First-principles data

CaThBr$_{6}$ (Pmma), holes in the valence band by HSE06+SOC => Seebeck coefficient at 900 K (doping 1e+18 per cm³) 662 μV/K, Seebeck coefficient at 900 K (doping 1e+19 per cm³) 464 μV/K, Seebeck coefficient at 900 K (doping 1e+20 per cm³) 269 μV/K, Seebeck coefficient at 900 K (doping 1e+21 per cm³) 99 μV/K
magnesium nickel hydride (C2/c), conduction electrons by r²SCAN+SOC => Seebeck coefficient at 900 K (doping 1e+18 per cm³) -707 μV/K, Seebeck coefficient at 900 K (doping 1e+19 per cm³) -509 μV/K, Seebeck coefficient at 900 K (doping 1e+20 per cm³) -314 μV/K, Seebeck coefficient at 900 K (doping 1e+21 per cm³) -145 μV/K
BaCaAl$_{4}$O$_{8}$ (P$\bar{3}$1m), holes in the valence band by r²SCAN+SOC => Seebeck coefficient at 900 K (doping 1e+18 per cm³) 847 μV/K, Seebeck coefficient at 900 K (doping 1e+19 per cm³) 649 μV/K, Seebeck coefficient at 900 K (doping 1e+20 per cm³) 450 μV/K, Seebeck coefficient at 900 K (doping 1e+21 per cm³) 253 μV/K
Hg2CdTe3 (Cc), holes by r²SCAN+SOC (remark: The undoped crystal's own electrons and holes change the coefficient by 10 μV/K or more up to 10¹⁹ per cm³ at 300 K, up to 10¹⁹ at 600 K and up to 10²⁰ at 900 K, and the second set's often at heavier doping and lower temperature too. Those values, of which some even have their sign reversed, hang on the gap, and on giving electrons and holes the same relaxation time. r2SCAN can close a real gap. HSE06 gives these bands a gap of 0.18 eV) => Seebeck coefficient at 900 K (doping 1e+18 per cm³) -51 μV/K, Seebeck coefficient at 900 K (doping 1e+19 per cm³) 19 μV/K, Seebeck coefficient at 900 K (doping 1e+20 per cm³) 187 μV/K, Seebeck coefficient at 900 K (doping 1e+21 per cm³) 76 μV/K
La$_{2}$MgO$_{4}$ (I4/mmm), conduction electrons by r²SCAN+SOC => Seebeck coefficient at 900 K (doping 1e+18 per cm³) -566 μV/K, Seebeck coefficient at 900 K (doping 1e+19 per cm³) -369 μV/K, Seebeck coefficient at 900 K (doping 1e+20 per cm³) -182 μV/K
lithium cadmium borate (P$\bar{1}$), holes in the valence band by r²SCAN+SOC => Seebeck coefficient at 900 K (doping 1e+18 per cm³) 847 μV/K, Seebeck coefficient at 900 K (doping 1e+19 per cm³) 648 μV/K, Seebeck coefficient at 900 K (doping 1e+20 per cm³) 450 μV/K, Seebeck coefficient at 900 K (doping 1e+21 per cm³) 250 μV/K
black P (Cmce), electrons by HSE06+SOC => Seebeck coefficient at 900 K (doping 1e+18 per cm³) -126 μV/K, Seebeck coefficient at 900 K (doping 1e+19 per cm³) -349 μV/K, Seebeck coefficient at 900 K (doping 1e+20 per cm³) -230 μV/K, Seebeck coefficient at 900 K (doping 1e+21 per cm³) -106 μV/K
K$_{2}$Sn$_{2}$S$_{5}$ (C2/c), holes in the valence band by r²SCAN+SOC => Seebeck coefficient at 900 K (doping 1e+18 per cm³) 738 μV/K, Seebeck coefficient at 900 K (doping 1e+19 per cm³) 540 μV/K, Seebeck coefficient at 900 K (doping 1e+20 per cm³) 343 μV/K, Seebeck coefficient at 900 K (doping 1e+21 per cm³) 156 μV/K
Sr2MgP2 (Cmc21), electrons by HSE06+SOC => Seebeck coefficient at 900 K (doping 1e+18 per cm³) -565 μV/K, Seebeck coefficient at 900 K (doping 1e+19 per cm³) -369 μV/K, Seebeck coefficient at 900 K (doping 1e+20 per cm³) -194 μV/K, Seebeck coefficient at 900 K (doping 1e+21 per cm³) -92 μV/K
barium tetrafluorostannate (P4/nmm), conduction electrons by r²SCAN+SOC => Seebeck coefficient at 900 K (doping 1e+18 per cm³) -666 μV/K, Seebeck coefficient at 900 K (doping 1e+19 per cm³) -467 μV/K, Seebeck coefficient at 900 K (doping 1e+20 per cm³) -269 μV/K, Seebeck coefficient at 900 K (doping 1e+21 per cm³) -84 μV/K
Mo$_{2}$Se$_{3}$S (P3m1), holes in the valence band by r²SCAN+SOC (remark: The undoped crystal's own electrons and holes change the coefficient by 10 μV/K or more up to 10¹⁹ per cm³ at 900 K, and the second set's often at heavier doping and lower temperature too. Those values hang on the gap, and on giving electrons and holes the same relaxation time. r2SCAN usually makes a gap too narrow. HSE06 gives these bands a gap of 1.19 eV) => Seebeck coefficient at 900 K (doping 1e+18 per cm³) 167 μV/K, Seebeck coefficient at 900 K (doping 1e+19 per cm³) 421 μV/K, Seebeck coefficient at 900 K (doping 1e+20 per cm³) 247 μV/K, Seebeck coefficient at 900 K (doping 1e+21 per cm³) 112 μV/K
Ba$_{2}$CaC$_{6}$O$_{6}$N$_{6}$ (R$\bar{3}$), conduction electrons by HSE06+SOC => Seebeck coefficient at 900 K (doping 1e+18 per cm³) -824 μV/K, Seebeck coefficient at 900 K (doping 1e+19 per cm³) -626 μV/K, Seebeck coefficient at 900 K (doping 1e+20 per cm³) -428 μV/K, Seebeck coefficient at 900 K (doping 1e+21 per cm³) -229 μV/K
Ba$_{2}$Te$_{3}$ (P$\bar{1}$), holes in the valence band by r²SCAN+SOC (remark: The undoped crystal's own electrons and holes change the coefficient by 10 μV/K or more up to 10¹⁸ per cm³ at 900 K, and the second set's often at heavier doping and lower temperature too. Those values hang on the gap, and on giving electrons and holes the same relaxation time. r2SCAN usually makes a gap too narrow. HSE06 gives these bands a gap of 1.41 eV) => Seebeck coefficient at 900 K (doping 1e+18 per cm³) 333 μV/K, Seebeck coefficient at 900 K (doping 1e+19 per cm³) 528 μV/K, Seebeck coefficient at 900 K (doping 1e+20 per cm³) 338 μV/K, Seebeck coefficient at 900 K (doping 1e+21 per cm³) 151 μV/K
RbC$_{4}$N$_{5}$ (P2$_{1}$/c), holes in the valence band by r²SCAN+SOC (remark: The holes are so heavy that they may hop rather than move in bands, which the calculation assumes) => Seebeck coefficient at 900 K (doping 1e+18 per cm³) 807 μV/K, Seebeck coefficient at 900 K (doping 1e+19 per cm³) 608 μV/K, Seebeck coefficient at 900 K (doping 1e+20 per cm³) 410 μV/K, Seebeck coefficient at 900 K (doping 1e+21 per cm³) 209 μV/K
Li$_{3}$RhH$_{4}$ (Cmcm), conduction electrons by HSE06+SOC => Seebeck coefficient at 900 K (doping 1e+18 per cm³) -454 μV/K, Seebeck coefficient at 900 K (doping 1e+19 per cm³) -439 μV/K, Seebeck coefficient at 900 K (doping 1e+20 per cm³) -253 μV/K, Seebeck coefficient at 900 K (doping 1e+21 per cm³) -107 μV/K
Zn$_{5}$Se$_{4}$S (P3m1), conduction electrons by r²SCAN+SOC => Seebeck coefficient at 900 K (doping 1e+18 per cm³) -388 μV/K, Seebeck coefficient at 900 K (doping 1e+19 per cm³) -199 μV/K, Seebeck coefficient at 900 K (doping 1e+20 per cm³) -76 μV/K
CsBO2 (R-3c), holes by HSE06+SOC (remark: The holes are so heavy that they may hop rather than move in bands, which the calculation assumes) => Seebeck coefficient at 900 K (doping 1e+18 per cm³) 789 μV/K, Seebeck coefficient at 900 K (doping 1e+19 per cm³) 590 μV/K, Seebeck coefficient at 900 K (doping 1e+20 per cm³) 391 μV/K, Seebeck coefficient at 900 K (doping 1e+21 per cm³) 185 μV/K
BaSi$_{2}$O$_{2}$N$_{2}$ (Pbcn), conduction electrons by HSE06+SOC => Seebeck coefficient at 900 K (doping 1e+18 per cm³) -626 μV/K, Seebeck coefficient at 900 K (doping 1e+19 per cm³) -427 μV/K, Seebeck coefficient at 900 K (doping 1e+20 per cm³) -230 μV/K, Seebeck coefficient at 900 K (doping 1e+21 per cm³) -54 μV/K
BiInSeS$_{2}$ (P2$_{1}$/m), conduction electrons by HSE06+SOC => Seebeck coefficient at 900 K (doping 1e+18 per cm³) -571 μV/K, Seebeck coefficient at 900 K (doping 1e+19 per cm³) -377 μV/K, Seebeck coefficient at 900 K (doping 1e+20 per cm³) -194 μV/K, Seebeck coefficient at 900 K (doping 1e+21 per cm³) -57 μV/K
HgZnTe$_{2}$ (Pmn2$_{1}$), conduction electrons by r²SCAN+SOC (remark: The undoped crystal's own electrons and holes change the coefficient by 10 μV/K or more up to 10¹⁸ per cm³ at 900 K, and the second set's often at heavier doping and lower temperature too. Those values hang on the gap, and on giving electrons and holes the same relaxation time. r2SCAN usually makes a gap too narrow. HSE06 gives these bands a gap of 0.72 eV) => Seebeck coefficient at 900 K (doping 1e+18 per cm³) -192 μV/K, Seebeck coefficient at 900 K (doping 1e+19 per cm³) -131 μV/K
SrAlSiN$_{3}$ (P2$_{1}$), conduction electrons by r²SCAN+SOC => Seebeck coefficient at 900 K (doping 1e+18 per cm³) -768 μV/K, Seebeck coefficient at 900 K (doping 1e+19 per cm³) -570 μV/K, Seebeck coefficient at 900 K (doping 1e+20 per cm³) -374 μV/K, Seebeck coefficient at 900 K (doping 1e+21 per cm³) -187 μV/K
YWN$_{3}$ (Ama2), holes in the valence band by HSE06+SOC => Seebeck coefficient at 900 K (doping 1e+18 per cm³) 788 μV/K, Seebeck coefficient at 900 K (doping 1e+19 per cm³) 590 μV/K, Seebeck coefficient at 900 K (doping 1e+20 per cm³) 391 μV/K, Seebeck coefficient at 900 K (doping 1e+21 per cm³) 193 μV/K
SrNb$_{4}$O$_{11}$ (P6$_{3}$22), holes in the valence band by r²SCAN+SOC => Seebeck coefficient at 900 K (doping 1e+18 per cm³) 819 μV/K, Seebeck coefficient at 900 K (doping 1e+19 per cm³) 621 μV/K, Seebeck coefficient at 900 K (doping 1e+20 per cm³) 423 μV/K, Seebeck coefficient at 900 K (doping 1e+21 per cm³) 226 μV/K
Ag3NbSe2S2 (Cmm2), electrons by r²SCAN+SOC => Seebeck coefficient at 900 K (doping 1e+18 per cm³) -747 μV/K, Seebeck coefficient at 900 K (doping 1e+19 per cm³) -549 μV/K, Seebeck coefficient at 900 K (doping 1e+20 per cm³) -351 μV/K, Seebeck coefficient at 900 K (doping 1e+21 per cm³) -156 μV/K
M'-type terbium tantalate, holes in the valence band by HSE06 => Seebeck coefficient at 900 K (doping 1e+18 per cm³) 800 μV/K, Seebeck coefficient at 900 K (doping 1e+19 per cm³) 602 μV/K, Seebeck coefficient at 900 K (doping 1e+20 per cm³) 406 μV/K, Seebeck coefficient at 900 K (doping 1e+21 per cm³) 227 μV/K
BaAu2 (P6/mmm), electrons by HSE06+SOC => Seebeck coefficient at 900 K (doping 1e+18 per cm³) -16 μV/K, Seebeck coefficient at 900 K (doping 1e+19 per cm³) -16 μV/K, Seebeck coefficient at 900 K (doping 1e+20 per cm³) -16 μV/K, Seebeck coefficient at 900 K (doping 1e+21 per cm³) -16 μV/K
zinc-blende gallium antimonide, conduction electrons by HSE06+SOC => Seebeck coefficient at 900 K (doping 1e+18 per cm³) -498 μV/K, Seebeck coefficient at 900 K (doping 1e+19 per cm³) -359 μV/K, Seebeck coefficient at 900 K (doping 1e+20 per cm³) -195 μV/K
CaBi$_{4}$O$_{9}$ (P2/c), holes in the valence band by r²SCAN+SOC (remark: The undoped crystal's own electrons and holes change the coefficient by 10 μV/K or more up to 10¹⁸ per cm³ at 900 K, and the second set's often at heavier doping and lower temperature too. Those values hang on the gap, and on giving electrons and holes the same relaxation time. r2SCAN usually makes a gap too narrow. HSE06 gives these bands a gap of 2.13 eV) => Seebeck coefficient at 900 K (doping 1e+18 per cm³) 753 μV/K, Seebeck coefficient at 900 K (doping 1e+19 per cm³) 579 μV/K, Seebeck coefficient at 900 K (doping 1e+20 per cm³) 381 μV/K, Seebeck coefficient at 900 K (doping 1e+21 per cm³) 186 μV/K
CoTaTe$_{2}$ (P3m1), holes in the valence band by r²SCAN+SOC (remark: The undoped crystal's own electrons and holes change the coefficient by 10 μV/K or more up to 10¹⁹ per cm³ at 600 K and up to 10²⁰ at 900 K, and the second set's often at heavier doping and lower temperature too. Those values hang on the gap, and on giving electrons and holes the same relaxation time. r2SCAN usually makes a gap too narrow. HSE06 gives these bands a gap of 0.70 eV) => Seebeck coefficient at 900 K (doping 1e+18 per cm³) 26 μV/K, Seebeck coefficient at 900 K (doping 1e+19 per cm³) 66 μV/K, Seebeck coefficient at 900 K (doping 1e+20 per cm³) 233 μV/K, Seebeck coefficient at 900 K (doping 1e+21 per cm³) 124 μV/K
ZrGeO4 (I41/a), electrons by HSE06+SOC => Seebeck coefficient at 900 K (doping 1e+18 per cm³) -770 μV/K, Seebeck coefficient at 900 K (doping 1e+19 per cm³) -572 μV/K, Seebeck coefficient at 900 K (doping 1e+20 per cm³) -373 μV/K, Seebeck coefficient at 900 K (doping 1e+21 per cm³) -178 μV/K
ScMo$_{2}$O$_{7}$F (P2/c), conduction electrons by r²SCAN+SOC => Seebeck coefficient at 900 K (doping 1e+18 per cm³) -720 μV/K, Seebeck coefficient at 900 K (doping 1e+19 per cm³) -522 μV/K, Seebeck coefficient at 900 K (doping 1e+20 per cm³) -324 μV/K, Seebeck coefficient at 900 K (doping 1e+21 per cm³) -139 μV/K
Bi4V2O11 (Cm), holes by HSE06+SOC => Seebeck coefficient at 900 K (doping 1e+18 per cm³) 721 μV/K, Seebeck coefficient at 900 K (doping 1e+19 per cm³) 523 μV/K, Seebeck coefficient at 900 K (doping 1e+20 per cm³) 325 μV/K, Seebeck coefficient at 900 K (doping 1e+21 per cm³) 136 μV/K